Calculated properties

LaNiSn2Ge in I4mm; MACE-MPA-0 (machine-learned potential); isotropic shear modulus μ (Hill approximation) 25.06 GPa; Young's modulus E in the Hill approximation 67.07 GPa; elastic stiffness constant C11 112.0 GPa; elastic stiffness constant C12 49.09 GPa; elastic stiffness constant C13 48.69 GPa; elastic stiffness constant C33 105.0 GPa
GaAlNAs in P3m1; r²SCAN-L; average DOS within approximately ±0.2 eV of the Fermi level 0.070 states/eV per atom
La-Au-Ag compound La2AuAg3 in Pmm2, at p = 2 GPa; PET-OMat-S (machine-learned potential); lowest zone-center optical phonon frequency (negative if imaginary) 51.56 cm-1
GaAl4PSb4 in R3m; DFT-PBEsol; lowest zone-center optical phonon frequency (negative if imaginary) 35.59 cm-1